DFT results

Q: What does PET-OMat-S+D3(BJ) (machine-learned potential) give for orthorhombic calcium tin selenide (CaSn2Se3) in Immm, #71?
A: The shear modulus (VRH average) is 27.09 GPa, the E_Hill is 69.16 GPa, the Hill-averaged Poisson ratio is 0.276, the longitudinal wave speed c_L in a polycrystal is 4.043 km/s, the polycrystalline shear wave velocity is 2.248 km/s and the Debye temperature from elastic wave velocities is 249.8 K.

Task: estimate the PET-MAD-S 1.6 (machine-learned potential) result for orthorhombic zirconium aluminum boride (ZrAlB4) in Pmmm, #47 (1/1 superlattice).
Answer: shear modulus (VRH average) 106.7 GPa, E_Hill 266.8 GPa, Hill-averaged Poisson ratio 0.250, longitudinal wave speed c_L in a polycrystal 8.320 km/s, polycrystalline shear wave velocity 4.801 km/s and Debye temperature from elastic wave velocities 745.3 K